Q: What does LDA give for wurtzite Al0.83Sc0.17N with La on 8.33% of the cation sites (stress-free, one quasi-random Al36Sc8La4N48 cell, uniform polarization reversal through the layered hexagonal structure) (remark: not checked against measurements)?
A: The polarization reversal barrier is 161.0 meV per formula unit, the energy of the polarization-reversed state with respect to the starting state, for a fixed dopant arrangement is 6.8 meV per formula unit and the half of the polarisation reversal 2P_s along the c-axis is 116.4 μC cm⁻².

Task: estimate the HSE06 on r2SCAN+rVV10 geometries result for polar orthorhombic (Pca21) Hf0.5Zr0.5O2 with La on 12.5% of the cation sites and F on 6.25% of the anion sites (stress-free, one quasi-random Hf14Zr14La4O60F4 cell, uniform polarization reversal through the tetragonal structure) (remark: the tetragonal structure is distorted).
Answer: calculated band gap E_g (at the transition state) 5.79 eV

Task: estimate the r2SCAN+rVV10 result for the reaction OH* + toluidine → C7H8N* + H2O (toluidine = p-toluidine) on amorphous SiO2 film surface with an areal OH density of 4.1/nm² (1.45 nm² cell) (remark: not checked against measurements; one patch of a glass that a learned potential made; the slab has a lower form).
Answer: reaction energy before product desorption, relative to the separated reactants -0.48 eV, E(separated products) − E(separated reactants) 0.06 eV and energy of desorption of the volatile product 0.53 eV

Q: What does ωB97M-V//ωB97X-D3(BJ) give for gaseous Mo(CF3)F4 (name: tetrafluoro(trifluoromethyl)molybdenum) (remark: not checked against measurements)?
A: The electron affinity E(optimized neutral) − E(optimized anion) is 3.79 eV.

Task: estimate the r2SCAN+rVV10 result for O2 on defective single-layer MoS2 (unsupported), with 1 in 16 S sites of the top S layer vacant (coverage 0.72 per nm², intact).
Answer: surface deformation energy 0.46 eV, distortion energy of the adsorbate, E_dist,ads 1.12 eV, adsorbate-surface interaction energy E_int at the adsorbed geometry -3.79 eV, nonlocal dispersion contribution to the adsorption energy -0.24 eV, adsorption-induced change in zero-point energy 0.08 eV and highest adsorbate harmonic frequency 893 cm-1

Q: What does a mean-field microkinetic model on rev-vdW-DF2 (worse than guessing on published processes) give for thermal AB-cycle ALD of NiSi2 (A = Ni(CO)4, B = SiH3Cl) on Si-terminated NiSi2(111) (doses: 10 Pa for 2 s then 100 Pa for 10 s, with 5 s purges) (remark: this model missed its lab check; growth from the precursor alone may be false; the model has no sink for the precursor's carbon, so any that stays limits growth; no sign that the precursor is stable; some by-products' volatility is assumed; saturation is unsure, as dense layers rebuild the surface; rests on which adsorbates are assumed to crowd each other; near this end, growth that counts as self-limited may still rise with the dose)?
A: The maximum ALD window temperature in a 50–400 °C scan is 250 °C.

Task: estimate the RPBE//r2SCAN+rVV10 result for the reaction Zn* + 2 F* + Ga(NMe2)3(g) → Zn vacancy + ZnF(NMe2)(g) + GaF(NMe2)2(g) at a top Zn atom (originally bonded to 5 F) on ZnF2(110) (1.65 nm² cell) (remark: r2SCAN+rVV10 missed its lab check on which materials etch).
Answer: overall reaction energy, normalized per atom removed 1.53 eV

Q: What does r2SCAN + defect scattering theory give for off-center substitutional C at the Pd site in trigonal Pd2Al3 in P-3m1, trigonal (remark: not checked against measurements)?
A: The orientationally averaged specific residual resistivity (dilute limit) is 34.9 μΩ cm per at.%, the specific residual resistivity along the a axis (dilute limit) is 26.8 μΩ cm per at.% and the c-axis residual resistivity per atomic percent in the dilute limit is 51.3 μΩ cm per at.%.

Task: estimate the PBEsol ΔSCF on r2SCAN+rVV10 geometries result for an N atom (in C4H10N; bonded to 2 C, and to Si and Ti of the surface) of reacted Ta(NtBu)(NEt2)3 (split into C12H29N3Ta (on Si and Ti) and C4H10N (on Si and Ti)) on bare (001) surface of C54-TiSi2 (coverage 0.64 per nm²) (remark: not checked against measurements; the thin slab distorts; the surface is metastable, as it has a lower form; other products may be lower).
Answer: core-level N 1s binding-energy shift (relative to N bonded to 2 C and Ta in gaseous Ta(NtBu)(NEt2)3, after adding the adsorbate-free surface's work function) -0.45 eV

Q: What does ωB97M-V/C-PCM//B3LYP-D4 give for the cleavage of the Si–O bond by aqueous OH⁻ in the Si(OH)2F-OSiH3 cluster model of SiO2 (no further explicit waters, etchant at 1 mol/L, associative path) (remark: this method missed its lab check; with so few waters the separated reactants lie too high, so the etchant seems too reactive)?
A: The free energy of activation ΔG_act (25 °C, max. rise from reactants or any prior minimum) is 49.0 kJ/mol and the log10 of the per-bond transition state theory rate in s⁻¹ at 25 °C in 1 M etchant is 4.2.

Task: estimate the harmonic transition-state theory on optB88-vdW//rev-vdW-DF2 result for the reaction Ti(CH3NCH2)(N(CH3)2)3* → Ti(N(CH3)2)3* + CH3NCH2* on Al-terminated Al3Ti(110) (remark: the same calculation in rev-vdW-DF2 missed its lab check on barriers; the barrier may be too low, as DFT didn't follow the whole path).
Answer: log10(k_1/s⁻¹), forward step, T = 200 °C 5.6, log10(k_1/s⁻¹), forward step, T = 300 °C 6.8, log10(k_1/s⁻¹), forward step, T = 400 °C 7.6 and log10 k_b (s⁻¹ per site, unit coverages) at 300 °C 1.3

Q: What does optB88-vdW//PBE0-D3(BJ) give for the gas-phase reaction Si3H8 → SiH3SiHSiH3 + H (remark: not checked against measurements)?
A: The reaction enthalpy at 298 K is 354.9 kJ/mol.

Task: estimate the r2SCAN result for an O atom (bonded to 1 In and 2 Ga; 3.80 Å from the defect) at an O vacancy holding one H (charge -1; as H on metal; the missing O was bonded to 2 Ga and 2 Zn; nearest metals Ga at 1.8 Å, Zn at 2.5 Å, Ga at 2.9 Å, In at 3.3 Å and Zn at 3.5 Å) in amorphous InGaZnO4 with a low mass density of 5.24 g cm⁻³ (remark: not checked against measurements; a learned potential made the glass; it may ionize in a larger cell; metals trap two of the electrons, and in HSE06 such forms are almost never as stable as charge +1; includes a lasting rearrangement of the glass; without the cell's charged background, about 0.2 eV higher per unit of positive charge; with the core hole its sign may differ).
Answer: initial-state oxygen 1s core-electron binding energy minus its mean value in the film without defects -0.02 eV and initial-state O 1s core-level binding energy shift relative to the same atom in the defect-free structure -0.20 eV

Q: What does ωB97X-D3(BJ) give for gaseous AlH(NH2)2⁺ (doublet, cation of: diamidohydridoaluminium)?
A: The zero-point vibrational energy is 1.557 eV, the lowest harmonic vibrational frequency is 150 cm-1 and the maximum harmonic wavenumber ν̃_max is 3663 cm-1.

Q: What does PBEsol give for polar orthorhombic (Pca21) ZrO2 with Al on 6.25% of the cation sites and compensating vacancies on 1.56% of the O sites (clamped to the polar phase's (001) plane at +1% biaxial strain, in its own lowest orientation, one quasi-random Zr30Al2O63 cell) (remark: not checked against measurements)?
A: The calculated band gap E_g (counting any defect levels) is 3.56 eV.

Q: What does rev-vdW-DF2//r2SCAN+rVV10 give for the reaction Al* + 3 F* + CO(g) → Al vacancy + AlF3(CO)(g) at a top Al atom (originally bonded to 4 F and 2 O) on AlOF in the amorphous phase (in a rebuilt form of the surface, 1.39 nm² cell) (remark: not checked against measurements; one site of one small amorphous model)?
A: The overall reaction energy, normalized per atom removed is 4.03 eV.

Task: estimate the RPBE ΔSCF on r2SCAN+rVV10 geometries result for an O atom (bonded to C, and to 3 Mo of the surface) of intact adsorbed EtCOOH on pristine molybdenum (110) substrate (coverage 0.89 per nm²) (remark: not checked against measurements).
Answer: core-level O 1s binding-energy shift (relative to O bonded to C in gaseous EtCOOH, after adding the adsorbate-free surface's work function) -1.72 eV

Q: What does rev-vdW-DF2 give for the dissociation of adsorbed CHCOH into adsorbed CHCO and H on Co(0001)?
A: The O-H bond length in the transition state (breaking bond) is 1.37 Å, the TS imaginary mode frequency with a frozen slab (absolute value) is 1448 cm-1, the net Bader charge on the adsorbate in the activated complex is -0.83 e and the E_ZPE(TS) − E_ZPE(IS) is -0.21 eV.

Q: What does rev-vdW-DF2 give for Ti(CH3)Cl* dissociation to Ti(CH3)* + Cl* on the (110) face of the γ phase of TiAl, Al-terminated (remark: this method puts whole depositions too far uphill)?
A: The reaction energy with each species adsorbed separately is 0.91 eV.

Q: What does r2SCAN give for delta′-Al3Li in Pm-3m, cubic (r2SCAN structure)?
A: The mean Fermi velocity v_F is 13.0 ×10⁵ m/s.

Task: estimate the HSE06 ΔSCF on r2SCAN+rVV10 geometries result for a C atom (bonded to 3 H and N; one of 6 alike) of intact adsorbed SiH(NMe2)3 on bare Si(100), with buckled dimers (p(2×2)) (coverage 0.85 per nm²) (remark: not checked against measurements; at best metastable, as a reacted form is lower).
Answer: chemical shift ΔE_b of the C 1s core level relative to C with 3 H and one N as bonded neighbours in an isolated HSi(NMe2)3 molecule 1.53 eV

Task: estimate the LAK on r2SCAN geometries result for an O atom (bonded to 3 Ga; 2.74 Å from the defect) at an O vacancy holding one H (charge -1; as H on metal; the missing O was bonded to 3 Ga; nearest metals Ga at 1.3 Å, Ga at 1.6 Å, Ga at 2.6 Å, Ga at 3.5 Å and Ga at 3.5 Å) in non-crystalline Ga2O3 (remark: such values missed their lab check; a learned potential made the glass; metals trap two of the electrons, and in HSE06 such forms are almost never as stable as charge +1).
Answer: NQCC C_Q for ¹⁷O 6.13 MHz

Task: estimate the B2GP-PLYP-D3(BJ)//ωB97X-D3(BJ) result for gaseous PO2I (name: iododioxophosphorus) (remark: not checked against measurements).
Answer: vertical ionization energy 10.85 eV, adiabatic IP 10.61 eV, vertical electron affinity 0.95 eV, electron affinity E(optimized neutral) − E(optimized anion) 2.36 eV and vertical photodetachment energy of the anion 3.33 eV

Q: What does RPBE//rev-vdW-DF2 give for N(CH3)2 ligand dissociation on Al/Co-terminated CoAl(110) (Al(N(CH3)2)F* → AlF* + N(CH3)2*)?
A: The transition-state energy relative to the adsorbed reactant is 0.70 eV.